First-principles data

| formula | space group | case | functional | remark | result |
|---|---|---|---|---|---|
| W7Nb | P-4m2 | +1.6% uniaxial strain along [100], other dimensions held | PBEsol | - | mean nearest-neighbour distance 2.605 Å; minimum first-shell coordination distance d_min of W 2.519 Å; longest W–neighbour distance in the first coordination sphere 3.134 Å |
| PbHgSTe | P3m1 | same cell size and shape as CdHgSTe | PBE | - | mean nearest-neighbour distance 2.764 Å; mean Pb-site bond distance (CN = 4) 2.985 Å |
| BaSnF4 | P21 | same cell size and shape as PbSnF4 | PBE | doubtful | mean nearest-neighbour distance 2.296 Å |
| Rh6B2Sn5 | P-62m | +1.6% uniaxial strain along [11-20], other dimensions held | PBEsol | - | mean nearest-neighbour distance 2.387 Å; minimum first-shell coordination distance d_min of Sn 2.665 Å; longest Sn–neighbour distance in the first coordination sphere 2.889 Å |
| IrMoO5 | Amm2 | +1.6% biaxial strain in the (001) plane, other dimensions held | PBEsol | - | mean nearest-neighbour distance 1.904 Å; minimum first-shell coordination distance d_min of Ir 1.907 Å; longest Ir–neighbour distance in the first coordination sphere 2.046 Å |
| ordered In0.6Al0.4As | Imm2 | same cell size and shape as In3Al2P5 | PBEsol | - | mean nearest-neighbour distance 2.420 Å; mean As-site bond distance (CN = 4) 2.472 Å |
| CdZn2S2Te | Imm2 | on the lattice of MgZn2S2Te | PBE | - | mean nearest-neighbour distance 2.446 Å; mean Cd-site bond distance (CN = 4) 2.660 Å |
| Ge2N2O | Cmc21 | - | PBEsol | doubtful | mean nearest-neighbour distance 1.804 Å |
| Mg3GeZn2O6 | P3m1 | on the lattice of Mg3CdZn2O6 | PBEsol | - | mean nearest-neighbour distance 1.988 Å; mean Ge-site bond distance (CN = 4) 2.203 Å |
| Ti3Nb3Al2C4 | P3m1 | +2% uniaxial strain along [11-20], other dimensions held | PBEsol | - | mean nearest-neighbour distance 2.254 Å; minimum first-shell coordination distance d_min of C 2.067 Å; longest C–neighbour distance in the first coordination sphere 2.218 Å |
| SnMgO2 | - | freestanding sheet, uniaxial strain of -3% parallel to the shortest primitive vector | PBE | - | mean nearest-neighbour distance 2.052 Å; thickness excluding van der Waals radii 1.495 Å; minimum first-shell coordination distance d_min of Sn 2.256 Å; longest Sn–neighbour distance in the first coordination sphere 2.259 Å; lateral strain ε_lat (in-plane) 2.006 % |
| LaNbC2 | P4/mmm | same cell size and shape as ScNbC2 | PBEsol | - | mean nearest-neighbour distance 2.232 Å; mean La-site bond distance (CN = 6) 2.249 Å |